Within GGA-PBEsol, monoclinic ordered Sc2Te0.75Se2.25 in C2 (+3% biaxial strain in the (010) plane) is found to have an energy relative to the unstrained cell of 12.34 meV/atom and a mean in-plane stress, positive in tension of 2.730 GPa.

Within r²SCAN+D3(BJ), triclinic C10H6F6N2O2 in P-1 (remark: doubtful) is found to have an electron effective mass of 2.41 electron masses.

tetragonal TaCo in P4/mmm was studied in SevenNet-l3i5 (machine-learned potential) (remark: doubtful: it relaxed to a cell whose proportions differ from the given one's by over 8%), where its elastic constant C44 equals 51.84 GPa, its Poisson's ratio (Hill average) equals 0.441, its longitudinal speed of sound in a polycrystal equals 4.333 km/s, its transverse speed of sound in a polycrystal equals 1.412 km/s and its elastic Debye temperature equals 197.0 K.

tetragonal Mo2Co in I4/mcm (-2.25% uniaxial strain along [110]) was studied in HSE06 hybrid DFT, where its density of states within about 0.2 eV of the Fermi level equals 0.728 states/eV per atom.